Relaxed structures from a DFT study of these cases:
- an N vacancy with added F near the interface of pseudomorphic Al0.25Ga0.75N on GaN(0001)
- an N vacancy near the interface of pseudomorphic Al0.25Ga0.75N on GaN(0001)

They can include metastable forms and reference structures, such as a clean host or a free molecule. Learned potentials proposed many of the starting structures, and made any amorphous part.

A periodic cell (Al20FGa140N160, charge +2, net moment 1 μB), relaxed in r2SCAN:
321
Lattice="12.7344 0 0 0 11.0283 0 0 0 25.7721" pbc="T T T"
N 3.18 1.835 0.679
N 6.367 1.834 0.713
N 9.546 1.834 0.66
N 12.728 1.835 0.709
N 1.588 4.591 0.72
N 4.775 4.59 0.724
N 7.959 4.589 0.713
N 11.139 4.589 0.708
N 6.366 7.346 0.679
N 12.731 7.349 0.673
N 3.182 7.35 0.721
N 9.548 7.351 0.722
N 1.591 10.104 0.721
N 4.771 10.104 0.729
N 7.958 10.108 0.713
N 11.138 10.109 0.712
Ga 1.59 0.919 1.348
Ga 7.963 0.919 1.349
Ga 11.132 0.92 1.345
Ga 9.55 3.664 1.346
Ga 1.583 6.433 1.349
Ga 11.146 6.43 1.347
Ga 12.729 9.181 1.347
Ga 4.768 0.92 1.351
Ga 3.18 3.667 1.353
Ga 6.368 3.672 1.357
Ga 12.729 3.672 1.354
Ga 4.778 6.433 1.353
Ga 7.953 6.43 1.351
Ga 3.179 9.186 1.366
Ga 6.367 9.18 1.351
Ga 9.549 9.189 1.357
N 1.589 0.918 3.299
N 4.773 0.918 3.301
N 7.959 0.917 3.299
N 11.137 0.918 3.297
N 3.182 3.671 3.302
N 6.367 3.672 3.305
N 9.549 3.669 3.297
N 12.731 3.672 3.302
N 1.587 6.431 3.299
N 4.776 6.431 3.302
N 7.956 6.429 3.301
N 11.142 6.429 3.298
N 3.181 9.187 3.31
N 6.367 9.185 3.301
N 9.548 9.188 3.304
N 12.73 9.185 3.298
Ga 3.181 1.834 3.939
Ga 6.367 1.834 3.938
Ga 9.549 1.835 3.941
Ga 12.73 1.834 3.935
Ga 1.589 4.592 3.935
Ga 4.774 4.591 3.937
Ga 7.959 4.59 3.937
Ga 11.139 4.591 3.935
Ga 3.181 7.347 3.937
Ga 6.366 7.349 3.941
Ga 9.55 7.348 3.935
Ga 12.731 7.349 3.938
Ga 1.587 10.107 3.935
Ga 4.775 10.107 3.937
Ga 7.957 10.107 3.938
Ga 11.14 10.107 3.936
N 3.182 1.834 5.893
N 6.368 1.834 5.894
N 9.548 1.835 5.895
N 12.731 1.835 5.89
N 1.589 4.592 5.889
N 4.776 4.591 5.891
N 7.959 4.59 5.893
N 11.14 4.591 5.891
N 3.182 7.348 5.89
N 6.367 7.349 5.894
N 12.732 7.349 5.891
N 9.55 7.35 5.891
N 1.589 10.106 5.889
N 4.776 10.106 5.893
N 7.958 10.108 5.894
N 11.14 10.108 5.892
Ga 1.588 0.916 6.52
Ga 4.775 0.916 6.523
Ga 7.958 0.916 6.528
Ga 11.14 0.917 6.525
Ga 3.182 3.674 6.518
Ga 6.367 3.672 6.525
Ga 9.55 3.672 6.526
Ga 12.732 3.673 6.522
Ga 1.59 6.43 6.52
Ga 4.774 6.429 6.52
Ga 7.959 6.429 6.521
Ga 11.141 6.43 6.521
Ga 3.181 9.187 6.518
Ga 6.367 9.188 6.524
Ga 9.549 9.188 6.525
Ga 12.732 9.188 6.52
N 1.589 0.916 8.477
N 4.777 0.917 8.483
N 7.959 0.916 8.491
N 11.139 0.918 8.486
N 3.182 3.675 8.475
N 6.369 3.671 8.489
N 9.551 3.671 8.487
N 12.733 3.674 8.482
N 1.59 6.431 8.476
N 4.774 6.429 8.477
N 7.96 6.428 8.48
N 11.141 6.43 8.48
N 3.181 9.186 8.477
N 6.369 9.187 8.485
N 9.548 9.189 8.489
N 12.731 9.189 8.478
Ga -0.001 1.835 9.107
Ga 3.18 1.837 9.098
Ga 6.368 1.833 9.114
Ga 9.55 1.835 9.116
Ga 1.593 4.595 9.103
Ga 4.772 4.593 9.103
Ga 7.962 4.593 9.11
Ga 11.142 4.594 9.109
Ga 3.182 7.348 9.103
Ga 6.366 7.345 9.101
Ga 9.55 7.347 9.105
Ga 0 7.351 9.102
Ga 1.589 10.107 9.102
Ga 4.772 10.104 9.099
Ga 7.957 10.108 9.115
Ga 11.144 10.109 9.108
N 3.18 1.838 11.056
N 6.37 1.829 11.091
N 9.548 1.836 11.09
N 12.733 1.835 11.072
N 1.597 4.596 11.065
N 4.773 4.592 11.066
N 7.967 4.594 11.076
N 11.142 4.596 11.074
N 3.183 7.346 11.065
N 6.367 7.342 11.062
N 9.551 7.347 11.068
N 0.002 7.353 11.062
N 1.589 10.108 11.064
N 4.771 10.103 11.061
N 7.954 10.11 11.093
N 11.146 10.113 11.074
Ga 1.593 0.915 11.686
Ga 4.76 0.909 11.677
Ga 7.963 0.918 11.711
Ga 11.148 0.919 11.702
Ga 0.006 3.678 11.681
Ga 3.183 3.672 11.691
Ga 6.367 3.683 11.678
Ga 9.557 3.679 11.703
Ga 1.59 6.432 11.693
Ga 4.771 6.428 11.691
Ga 7.96 6.433 11.696
Ga 11.148 6.438 11.692
Ga 0.002 9.188 11.693
Ga 3.177 9.183 11.68
Ga 6.352 9.175 11.679
Ga 9.559 9.183 11.678
N 4.723 0.92 13.646
N 0.012 3.682 13.637
N 6.371 3.685 13.64
N 6.343 9.131 13.649
N 3.175 9.184 13.637
N 9.561 9.183 13.64
N 1.624 0.931 13.652
N 11.118 0.944 13.685
N 3.187 3.637 13.66
N 9.566 3.645 13.687
N 4.798 6.44 13.659
N 7.933 6.448 13.669
N 1.562 6.452 13.66
N 11.18 6.463 13.659
N -0.001 9.162 13.662
N 7.988 0.93 13.753
Al 3.172 1.838 14.245
Ga 6.312 1.853 14.206
Al 6.357 7.328 14.248
Ga 7.945 10.043 14.204
Ga 0.024 1.849 14.258
Al 9.574 1.851 14.25
Ga 1.603 4.602 14.27
Ga 4.769 4.593 14.271
Ga 7.966 4.596 14.27
Ga 11.171 4.616 14.26
Ga 3.181 7.348 14.268
Ga 9.559 7.344 14.274
Al 0.01 7.361 14.253
Ga 1.591 10.11 14.268
Ga 4.759 10.096 14.259
Ga 11.149 10.111 14.269
N 3.168 1.847 16.145
N 0.081 1.905 16.218
N 6.238 1.88 16.196
N 9.796 1.993 16.218
N 1.589 4.593 16.233
N 4.819 4.558 16.238
N 7.947 4.568 16.241
N 11.252 4.656 16.22
N 6.348 7.3 16.151
N 0.026 7.38 16.152
N 3.19 7.384 16.233
N 9.557 7.395 16.243
N 7.925 9.952 16.195
N 1.626 10.099 16.234
N 4.732 10.08 16.236
N 11.108 10.108 16.239
Ga 7.592 0.692 16.574
Ga 1.627 0.921 16.841
Ga 4.674 0.902 16.836
Al 0.04 3.702 16.837
Ga 3.189 3.67 16.839
Al 6.378 3.673 16.835
Ga 1.595 6.443 16.84
Ga 4.761 6.406 16.834
Ga 7.952 6.444 16.839
Ga 11.188 6.494 16.839
Ga 6.292 9.086 16.835
Ga 0.017 9.185 16.842
Al 3.168 9.176 16.836
Al 9.553 9.193 16.835
Ga 11.348 0.888 16.872
Ga 9.639 3.883 16.87
N 9.037 1.54 17.303
N 0.018 3.685 18.729
N 6.388 3.659 18.731
N 3.18 9.185 18.73
N 9.545 9.212 18.73
N 1.635 0.93 18.796
N 4.712 0.921 18.798
N 11.209 0.924 18.802
N 3.192 3.627 18.8
N 9.597 3.74 18.801
N 4.796 6.437 18.793
N 1.563 6.455 18.799
N 7.922 6.46 18.799
N 11.197 6.482 18.796
N 6.333 9.118 18.797
N 0.004 9.155 18.798
F 7.749 0.792 19.143
Al 9.653 1.901 19.215
Al 3.148 1.837 19.425
Ga 0.05 1.865 19.438
Ga 1.599 4.602 19.417
Ga 4.761 4.605 19.42
Ga 7.968 4.607 19.431
Ga 11.203 4.635 19.436
Al 6.341 7.306 19.422
Ga 9.572 7.333 19.416
Al 0.018 7.365 19.419
Ga 3.176 7.357 19.419
Ga 1.597 10.105 19.419
Ga 4.743 10.088 19.437
Ga 11.159 10.105 19.431
Ga 6.116 1.962 19.533
Ga 7.938 9.817 19.531
N 9.529 1.827 21.152
N 3.18 1.834 21.304
N 6.363 7.344 21.3
N 0.002 7.354 21.301
N 0.003 1.881 21.375
N 6.339 1.882 21.404
N 1.564 4.576 21.367
N 4.809 4.571 21.366
N 7.921 4.573 21.368
N 11.185 4.579 21.373
N 3.184 7.388 21.368
N 9.551 7.387 21.362
N 1.623 10.09 21.368
N 4.738 10.085 21.378
N 7.982 10.057 21.402
N 11.104 10.085 21.368
Ga 7.976 0.926 21.946
Ga 11.117 0.931 21.942
Ga 9.553 3.649 21.942
Ga 1.591 0.917 21.997
Ga 4.739 0.906 22.024
Al 0.007 3.679 21.991
Ga 3.18 3.666 21.992
Al 6.364 3.694 22.011
Ga 1.585 6.435 21.988
Ga 4.773 6.432 21.993
Ga 7.954 6.435 21.991
Ga 11.155 6.437 21.992
Ga 0.002 9.181 21.99
Al 3.172 9.183 21.991
Ga 6.339 9.16 22.023
Al 9.567 9.174 22.009
N 1.623 0.935 23.937
N 7.993 0.936 23.896
N 11.095 0.941 23.899
N 3.183 3.632 23.936
N 9.549 3.623 23.898
N 0.001 3.675 23.871
N 6.364 3.676 23.881
N 4.808 6.448 23.936
N 7.924 6.45 23.933
N 1.555 6.451 23.934
N 11.174 6.451 23.934
N 12.731 9.149 23.933
N 3.18 9.186 23.873
N 9.55 9.184 23.879
N 4.734 0.932 23.952
N 6.36 9.143 23.951
Ga 6.369 1.838 24.543
Al 9.547 1.834 24.539
Ga 12.724 1.84 24.535
Ga 1.585 4.591 24.549
Ga 7.962 4.586 24.541
Ga 11.142 4.585 24.534
Ga 7.962 10.107 24.542
Ga 11.138 10.112 24.54
Al 3.176 1.837 24.564
Ga 4.774 4.59 24.556
Al 6.365 7.342 24.564
Al 12.732 7.35 24.555
Ga 3.179 7.353 24.551
Ga 9.55 7.351 24.554
Ga 1.592 10.103 24.551
Ga 4.761 10.098 24.564

A periodic cell (Al20FGa140N160, charge +2, net moment 1 μB), relaxed in r2SCAN:
321
Lattice="12.7344 0 0 0 11.0283 0 0 0 25.7721" pbc="T T T"
N 3.181 1.836 0.676
N 6.365 1.837 0.723
N 9.548 1.834 0.673
N 12.732 1.837 0.716
N 1.588 4.591 0.717
N 4.775 4.591 0.721
N 7.957 4.59 0.722
N 11.141 4.59 0.717
N 6.364 7.346 0.686
N 12.732 7.35 0.672
N 3.181 7.351 0.721
N 9.548 7.352 0.719
N 1.59 10.106 0.72
N 4.769 10.107 0.732
N 7.958 10.106 0.721
N 11.138 10.106 0.718
Ga 1.594 0.919 1.352
Ga 4.766 0.922 1.359
Ga 7.963 0.92 1.356
Ga 11.136 0.919 1.353
Ga 3.18 3.668 1.353
Ga 6.365 3.674 1.367
Ga 9.55 3.666 1.354
Ga 12.733 3.673 1.361
Ga 1.583 6.433 1.351
Ga 4.775 6.431 1.358
Ga 7.953 6.432 1.357
Ga 11.146 6.433 1.351
Ga 3.177 9.186 1.369
Ga 6.364 9.18 1.357
Ga 9.549 9.187 1.365
Ga 12.732 9.181 1.352
N 1.592 0.918 3.299
N 4.772 0.918 3.304
N 7.96 0.918 3.302
N 11.139 0.918 3.299
N 3.182 3.672 3.3
N 6.366 3.673 3.309
N 9.55 3.671 3.3
N 12.733 3.673 3.305
N 1.588 6.431 3.299
N 4.775 6.431 3.304
N 7.957 6.431 3.303
N 11.143 6.431 3.298
N 3.181 9.187 3.31
N 6.366 9.186 3.303
N 9.549 9.188 3.307
N 12.732 9.186 3.299
Ga 3.181 1.836 3.944
Ga 6.366 1.835 3.942
Ga 9.55 1.835 3.944
Ga 12.733 1.835 3.939
Ga 1.591 4.593 3.938
Ga 4.773 4.592 3.941
Ga 7.959 4.592 3.941
Ga 11.141 4.593 3.938
Ga 3.181 7.348 3.941
Ga 6.366 7.349 3.944
Ga 9.55 7.349 3.94
Ga 12.733 7.349 3.941
Ga 1.588 10.108 3.939
Ga 4.774 10.107 3.941
Ga 7.957 10.107 3.942
Ga 11.142 10.107 3.94
N -0.001 1.836 5.89
N 3.183 1.836 5.893
N 6.368 1.836 5.893
N 9.55 1.836 5.894
N 1.592 4.593 5.889
N 4.775 4.592 5.892
N 7.959 4.592 5.892
N 11.142 4.593 5.889
N 0 7.35 5.891
N 3.183 7.349 5.891
N 6.367 7.35 5.894
N 9.551 7.35 5.891
N 1.591 10.108 5.89
N 4.776 10.107 5.893
N 7.959 10.108 5.893
N 11.142 10.108 5.891
Ga 1.591 0.917 6.523
Ga 4.775 0.918 6.525
Ga 7.959 0.917 6.527
Ga 11.143 0.917 6.524
Ga 0 3.675 6.523
Ga 3.182 3.675 6.524
Ga 6.367 3.674 6.526
Ga 9.551 3.675 6.525
Ga 1.591 6.43 6.523
Ga 4.774 6.43 6.523
Ga 7.959 6.43 6.523
Ga 11.143 6.431 6.523
Ga 0 9.188 6.522
Ga 3.182 9.188 6.522
Ga 6.367 9.188 6.525
Ga 9.55 9.188 6.525
N 1.593 0.917 8.477
N 4.777 0.919 8.48
N 7.959 0.918 8.484
N 11.144 0.919 8.48
N 0.001 3.676 8.479
N 3.183 3.675 8.479
N 6.367 3.674 8.484
N 9.552 3.675 8.48
N 1.593 6.431 8.477
N 4.774 6.43 8.477
N 7.96 6.43 8.477
N 11.144 6.431 8.477
N 0.002 9.188 8.476
N 3.183 9.188 8.479
N 6.368 9.188 8.482
N 9.551 9.189 8.484
Ga 0.004 1.837 9.105
Ga 3.183 1.838 9.104
Ga 6.367 1.836 9.11
Ga 9.552 1.838 9.106
Ga 1.594 4.595 9.108
Ga 4.773 4.594 9.107
Ga 7.961 4.594 9.106
Ga 11.144 4.594 9.106
Ga 0.002 7.35 9.103
Ga 3.183 7.349 9.107
Ga 6.367 7.346 9.1
Ga 9.552 7.346 9.104
Ga 1.592 10.109 9.105
Ga 4.774 10.108 9.102
Ga 7.959 10.108 9.109
Ga 11.147 10.108 9.103
N 0.006 1.838 11.064
N 3.185 1.838 11.062
N 6.369 1.835 11.078
N 9.553 1.839 11.069
N 1.597 4.596 11.068
N 4.773 4.594 11.069
N 7.963 4.595 11.068
N 11.144 4.595 11.067
N 0.003 7.35 11.059
N 3.184 7.348 11.067
N 6.366 7.343 11.056
N 9.553 7.344 11.065
N 1.593 10.111 11.065
N 4.774 10.11 11.062
N 7.957 10.11 11.078
N 11.152 10.111 11.063
Ga 1.596 0.919 11.694
Ga 4.769 0.917 11.687
Ga 7.964 0.923 11.69
Ga 11.152 0.922 11.682
Ga 0.004 3.677 11.685
Ga 3.183 3.673 11.696
Ga 6.367 3.682 11.68
Ga 9.555 3.681 11.691
Ga 1.591 6.432 11.696
Ga 4.774 6.431 11.694
Ga 7.958 6.433 11.69
Ga 11.15 6.432 11.692
Ga 0.008 9.184 11.688
Ga 3.182 9.187 11.681
Ga 6.356 9.178 11.672
Ga 9.563 9.184 11.667
N 11.127 0.944 13.648
N 0.005 3.679 13.64
N 6.368 3.684 13.641
N 6.346 9.136 13.638
N 3.184 9.188 13.636
N 9.568 9.184 13.625
N 1.627 0.937 13.662
N 4.741 0.933 13.661
N 7.995 0.94 13.692
N 3.185 3.638 13.664
N 9.557 3.65 13.663
N 4.802 6.446 13.662
N 7.927 6.449 13.659
N 1.562 6.45 13.663
N 11.18 6.451 13.66
N 0.011 9.152 13.653
Ga 6.343 1.853 14.227
Al 9.586 1.854 14.222
Al 6.362 7.339 14.25
Ga 7.947 10.065 14.173
Ga 11.166 10.118 14.236
Ga 0.013 1.844 14.267
Al 3.181 1.84 14.256
Ga 1.596 4.598 14.269
Ga 4.769 4.597 14.267
Ga 7.964 4.599 14.268
Ga 11.154 4.601 14.27
Ga 9.556 7.342 14.253
Al 0.004 7.353 14.257
Ga 3.181 7.351 14.266
Ga 1.597 10.11 14.263
Ga 4.769 10.104 14.257
N 7.959 10.047 16.146
N 3.194 1.839 16.161
N 9.576 1.842 16.157
N 0.011 1.882 16.233
N 6.373 1.871 16.242
N 1.569 4.58 16.234
N 4.81 4.571 16.233
N 7.935 4.58 16.241
N 11.178 4.582 16.236
N 6.364 7.342 16.158
N 0.002 7.354 16.16
N 3.185 7.388 16.232
N 9.549 7.397 16.216
N 1.634 10.096 16.226
N 4.745 10.092 16.23
N 11.155 10.117 16.194
Ga 7.979 0.885 16.458
Al 9.603 9.226 16.73
Ga 1.604 0.921 16.825
Ga 4.764 0.914 16.818
Ga 11.167 0.917 16.832
Al 0.01 3.683 16.827
Ga 3.184 3.671 16.831
Al 6.372 3.69 16.822
Ga 9.56 3.689 16.831
Ga 1.588 6.436 16.832
Ga 4.772 6.431 16.824
Ga 7.961 6.448 16.825
Ga 11.148 6.448 16.833
Ga 0.02 9.183 16.82
Al 3.181 9.187 16.821
Ga 6.348 9.167 16.798
N 9.129 10.16 18.489
N 9.903 8.988 18.637
N 0.02 3.68 18.724
N 6.355 3.719 18.724
N 3.185 9.188 18.719
N 1.64 0.933 18.791
N 4.748 0.932 18.796
N 11.165 0.958 18.802
N 3.188 3.634 18.797
N 9.568 3.652 18.796
N 1.566 6.449 18.795
N 11.197 6.433 18.799
N 4.789 6.453 18.789
N 7.922 6.457 18.8
N 0.081 9.145 18.787
N 6.276 9.112 18.784
F 7.993 1.319 18.869
Al 3.159 1.845 19.407
Ga 0.051 1.871 19.413
Al 9.679 1.906 19.434
Ga 1.595 4.6 19.409
Ga 4.744 4.629 19.412
Ga 7.963 4.595 19.417
Ga 11.185 4.594 19.409
Al 0.017 7.347 19.405
Al 6.336 7.305 19.417
Ga 3.172 7.362 19.409
Ga 1.634 10.11 19.413
Ga 4.708 10.099 19.431
Ga 11.323 10.147 19.438
Ga 6.134 2.02 19.498
Ga 9.575 7.25 19.458
Ga 7.693 9.965 19.618
N 3.188 1.835 21.292
N 9.546 1.825 21.283
N 6.36 7.349 21.301
N 12.732 7.35 21.293
N 0.005 1.875 21.366
N 6.359 1.879 21.376
N 1.561 4.574 21.363
N 4.806 4.574 21.364
N 7.925 4.572 21.366
N 11.177 4.569 21.364
N 3.18 7.391 21.364
N 9.544 7.377 21.387
N 1.624 10.091 21.367
N 4.734 10.087 21.377
N 7.949 10.078 21.443
N 11.109 10.088 21.356
Ga 1.599 0.92 21.989
Ga 4.745 0.912 22.012
Ga 7.967 0.948 22.008
Ga 11.148 0.922 21.991
Al 0.005 3.675 21.985
Ga 3.178 3.667 21.986
Al 6.364 3.698 22.005
Ga 9.554 3.676 21.988
Ga 1.583 6.432 21.982
Ga 4.766 6.431 21.992
Ga 7.942 6.43 22.003
Ga 11.162 6.427 21.994
Ga 0.01 9.17 21.992
Al 3.168 9.182 21.994
Al 9.568 9.174 21.995
Ga 6.305 9.144 22.058
N 1.626 0.937 23.933
N 4.738 0.935 23.943
N 7.989 0.939 23.933
N 11.104 0.936 23.928
N 3.182 3.632 23.931
N 9.548 3.631 23.928
N 6.365 3.674 23.877
N 12.733 3.673 23.868
N 4.806 6.449 23.935
N 7.917 6.449 23.941
N 11.175 6.45 23.935
N 1.554 6.451 23.929
N 12.73 9.147 23.932
N 3.179 9.187 23.875
N 9.547 9.19 23.868
N 6.353 9.141 23.971
Ga 0 1.843 24.548
Ga 1.585 4.591 24.547
Ga 11.148 4.588 24.549
Al 3.177 1.839 24.561
Ga 6.361 1.844 24.561
Al 9.552 1.837 24.56
Ga 4.772 4.59 24.554
Ga 7.955 4.588 24.556
Al -0.001 7.348 24.556
Al 6.36 7.337 24.576
Ga 3.177 7.352 24.552
Ga 9.549 7.352 24.552
Ga 1.591 10.105 24.552
Ga 4.755 10.104 24.572
Ga 7.961 10.102 24.557
Ga 11.138 10.105 24.552

A periodic cell (Al20FGa140N160, charge +2, net moment 1 μB), relaxed in r2SCAN:
321
Lattice="12.7344 0 0 0 11.0283 0 0 0 25.7721" pbc="T T T"
N 0 1.83 0.722
N 3.184 1.829 0.678
N 6.371 1.829 0.715
N 9.547 1.827 0.668
N 1.591 4.585 0.722
N 4.778 4.583 0.725
N 7.958 4.584 0.727
N 11.144 4.583 0.723
N 0.002 7.342 0.68
N 3.183 7.344 0.726
N 6.367 7.346 0.674
N 9.552 7.348 0.718
N 1.594 10.1 0.725
N 4.776 10.098 0.717
N 7.961 10.101 0.711
N 11.139 10.099 0.714
Ga 4.771 0.912 1.349
Ga 11.135 0.912 1.347
Ga 7.954 6.43 1.349
Ga 1.597 0.914 1.354
Ga 7.965 0.912 1.352
Ga 0.001 3.667 1.364
Ga 3.183 3.661 1.354
Ga 6.367 3.665 1.365
Ga 9.552 3.658 1.352
Ga 1.586 6.426 1.355
Ga 4.782 6.428 1.352
Ga 11.147 6.428 1.35
Ga 3.184 9.182 1.363
Ga 6.369 9.177 1.35
Ga 9.55 9.183 1.36
Ga 12.733 9.176 1.35
N 1.593 0.916 3.301
N 4.774 0.916 3.299
N 7.961 0.915 3.3
N 11.14 0.915 3.297
N 0 3.672 3.308
N 3.183 3.67 3.302
N 6.367 3.67 3.308
N 9.551 3.668 3.3
N 1.59 6.429 3.303
N 4.778 6.43 3.301
N 7.957 6.431 3.298
N 11.144 6.43 3.299
N -0.001 9.184 3.299
N 3.184 9.187 3.308
N 6.368 9.185 3.299
N 9.55 9.187 3.305
Ga 0 1.833 3.936
Ga 3.184 1.834 3.94
Ga 6.367 1.832 3.938
Ga 9.551 1.833 3.941
Ga 1.593 4.592 3.939
Ga 4.774 4.592 3.937
Ga 7.96 4.592 3.934
Ga 11.142 4.592 3.936
Ga 0 7.349 3.94
Ga 3.184 7.347 3.937
Ga 6.368 7.349 3.94
Ga 9.551 7.348 3.936
Ga 1.591 10.106 3.936
Ga 4.777 10.106 3.937
Ga 7.959 10.106 3.938
Ga 11.143 10.106 3.936
N 0.001 1.838 5.889
N 3.183 1.838 5.891
N 6.368 1.838 5.891
N 9.551 1.838 5.893
N 1.592 4.596 5.891
N 4.774 4.596 5.889
N 7.96 4.596 5.887
N 11.144 4.596 5.889
N 0.001 7.353 5.891
N 3.183 7.352 5.89
N 6.367 7.354 5.891
N 9.552 7.354 5.889
N 1.592 10.11 5.889
N 4.776 10.109 5.891
N 7.959 10.111 5.892
N 11.143 10.109 5.89
Ga 1.591 0.919 6.521
Ga 4.774 0.92 6.519
Ga 7.959 0.92 6.523
Ga 11.145 0.919 6.519
Ga 0.001 3.677 6.52
Ga 3.183 3.677 6.521
Ga 6.367 3.679 6.518
Ga 9.552 3.679 6.518
Ga 1.592 6.434 6.522
Ga 4.774 6.435 6.52
Ga 7.96 6.435 6.517
Ga 11.144 6.435 6.519
Ga 0.001 9.191 6.52
Ga 3.182 9.191 6.52
Ga 6.367 9.192 6.522
Ga 9.551 9.191 6.522
N 1.592 0.922 8.478
N 4.773 0.924 8.476
N 7.959 0.927 8.484
N 11.146 0.924 8.475
N 0.002 3.68 8.479
N 3.182 3.68 8.477
N 6.365 3.685 8.477
N 9.553 3.686 8.475
N 1.592 6.438 8.479
N 4.773 6.439 8.476
N 7.959 6.439 8.472
N 11.145 6.44 8.475
N 0.002 9.195 8.476
N 3.181 9.194 8.479
N 6.368 9.196 8.482
N 9.55 9.196 8.483
Ga 0.003 1.842 9.104
Ga 3.181 1.844 9.102
Ga 6.361 1.847 9.096
Ga 9.559 1.849 9.093
Ga 1.593 4.601 9.107
Ga 4.77 4.603 9.102
Ga 7.96 4.604 9.097
Ga 11.147 4.604 9.101
Ga 0.002 7.358 9.105
Ga 3.182 7.357 9.107
Ga 6.367 7.354 9.097
Ga 9.552 7.353 9.099
Ga 1.59 10.114 9.108
Ga 4.772 10.115 9.099
Ga 7.958 10.117 9.106
Ga 11.148 10.115 9.099
N 0.004 1.843 11.067
N 3.181 1.845 11.062
N 6.354 1.856 11.061
N 9.567 1.86 11.054
N 1.595 4.604 11.069
N 4.765 4.609 11.063
N 7.962 4.611 11.06
N 11.15 4.611 11.062
N 0.003 7.363 11.065
N 3.18 7.36 11.069
N 6.366 7.354 11.056
N 9.552 7.352 11.061
N 1.589 10.118 11.072
N 4.77 10.118 11.062
N 7.957 10.128 11.083
N 11.151 10.118 11.061
Ga 7.963 0.966 11.649
Ga 1.593 0.926 11.696
Ga 4.765 0.923 11.682
Ga 11.151 0.923 11.684
Ga 0.004 3.683 11.683
Ga 3.181 3.681 11.695
Ga 6.362 3.704 11.666
Ga 9.557 3.703 11.676
Ga 1.59 6.441 11.698
Ga 4.77 6.444 11.692
Ga 7.958 6.446 11.693
Ga 11.151 6.445 11.693
Ga 0.002 9.196 11.701
Ga 3.179 9.197 11.689
Ga 6.351 9.187 11.665
Ga 9.566 9.189 11.657
N 7.994 1.022 13.625
N 0.004 3.678 13.64
N 6.359 3.719 13.626
N 9.562 3.686 13.645
N 3.185 9.2 13.649
N 6.357 9.151 13.644
N 9.559 9.187 13.621
N 1.623 0.941 13.665
N 4.737 0.933 13.663
N 11.122 0.934 13.66
N 3.183 3.641 13.665
N 1.561 6.456 13.668
N 4.798 6.466 13.66
N 7.929 6.467 13.668
N 11.18 6.469 13.662
N 12.729 9.165 13.674
Ga 7.956 10.143 14.05
Ga 6.323 1.887 14.19
Al 9.599 1.892 14.188
Ga 0.008 1.842 14.27
Al 3.176 1.841 14.26
Ga 1.593 4.6 14.272
Ga 4.758 4.616 14.262
Ga 7.962 4.615 14.264
Ga 11.162 4.618 14.261
Al 0.006 7.363 14.263
Ga 3.177 7.361 14.273
Al 6.361 7.351 14.255
Ga 9.556 7.353 14.271
Ga 1.589 10.116 14.271
Ga 4.78 10.104 14.276
Ga 11.133 10.108 14.283
N 7.965 10.582 15.92
N 9.653 1.966 16.128
N 3.183 1.822 16.164
N 0.001 1.86 16.238
N 6.271 1.99 16.217
N 1.564 4.571 16.238
N 4.768 4.59 16.229
N 7.929 4.582 16.242
N 11.218 4.593 16.226
N 6.34 7.291 16.159
N 9.579 7.331 16.241
N 0.013 7.361 16.166
N 3.173 7.395 16.241
N 1.617 10.094 16.236
N 4.754 10.074 16.256
N 11.082 10.073 16.262
Ga 7.966 1.312 16.465
Ga 1.594 0.913 16.838
Ga 4.756 0.907 16.832
Ga 11.15 0.907 16.84
Al 0.015 3.662 16.834
Ga 3.171 3.654 16.837
Al 6.327 3.761 16.834
Ga 9.599 3.77 16.843
Ga 1.586 6.429 16.845
Ga 4.732 6.412 16.842
Ga 11.196 6.418 16.844
Ga 0.015 9.182 16.849
Al 3.158 9.188 16.843
Ga 7.955 6.439 16.854
Ga 6.19 9.003 16.977
Al 9.682 9.032 16.982
N 7.959 9.805 17.028
N 0.011 3.647 18.73
N 6.361 3.692 18.732
N 3.175 9.179 18.737
N 1.62 0.911 18.798
N 4.741 0.908 18.798
N 11.105 0.912 18.799
F 8.127 1.171 18.77
N 3.179 3.607 18.8
N 9.569 3.659 18.798
N 1.562 6.434 18.804
N 4.78 6.417 18.804
N 7.925 6.436 18.82
N 11.211 6.413 18.805
N 0.016 9.137 18.808
N 6.248 9.031 18.911
N 9.678 9.063 18.852
Ga 7.968 9.793 19.311
Ga 0.02 1.828 19.418
Al 3.144 1.819 19.416
Al 9.692 1.924 19.448
Ga 1.586 4.578 19.417
Ga 4.731 4.597 19.433
Ga 7.963 4.585 19.436
Ga 11.194 4.583 19.431
Al 0.015 7.338 19.423
Ga 3.17 7.348 19.425
Ga 1.597 10.086 19.427
Ga 6.12 1.988 19.503
Al 6.331 7.249 19.476
Ga 9.596 7.243 19.481
Ga 4.724 10.078 19.474
Ga 11.188 10.087 19.47
N 3.186 1.819 21.296
N 9.553 1.826 21.285
N 0.002 7.337 21.306
N 6.367 7.308 21.341
N 7.993 10.077 21.262
N 0.002 1.86 21.367
N 6.365 1.864 21.367
N 1.561 4.559 21.369
N 4.806 4.553 21.376
N 7.929 4.553 21.377
N 11.182 4.555 21.377
N 9.555 7.348 21.408
N 3.185 7.375 21.376
N 1.627 10.074 21.377
N 4.731 10.079 21.401
N 11.127 10.083 21.399
Ga 1.597 0.903 21.994
Ga 4.747 0.899 22.016
Ga 7.974 0.889 21.951
Ga 11.149 0.908 22.002
Ga 3.177 3.649 21.995
Al 0.007 3.658 21.992
Al 6.37 3.679 22.01
Ga 9.556 3.662 22.002
Ga 1.586 6.419 21.992
Ga 4.768 6.416 22.013
Ga 7.955 6.409 22.021
Ga 11.167 6.414 22.012
Ga 0.011 9.161 22.006
Al 3.174 9.168 22.005
Ga 6.366 9.161 21.97
Al 9.559 9.171 21.963
N 1.627 0.926 23.936
N 4.741 0.928 23.944
N 7.993 0.921 23.897
N 11.107 0.93 23.937
N 3.183 3.621 23.937
N 9.551 3.621 23.937
N 0.002 3.661 23.874
N 6.368 3.662 23.88
N 1.557 6.438 23.937
N 4.806 6.437 23.949
N 11.182 6.438 23.949
N 0.001 9.135 23.945
N 6.373 9.138 23.917
N 3.182 9.175 23.884
N 9.543 9.18 23.85
N 7.925 6.434 23.954
Ga 6.373 1.827 24.548
Ga 9.553 7.348 24.548
Ga 4.774 10.089 24.548
Ga 7.964 10.093 24.542
Ga 11.135 10.092 24.543
Ga 0.002 1.831 24.553
Al 3.18 1.827 24.564
Al 9.548 1.823 24.55
Ga 1.587 4.58 24.552
Ga 4.776 4.577 24.559
Ga 7.957 4.577 24.563
Ga 11.151 4.577 24.556
Al 0.004 7.338 24.565
Ga 3.18 7.342 24.559
Al 6.367 7.34 24.557
Ga 1.596 10.095 24.557
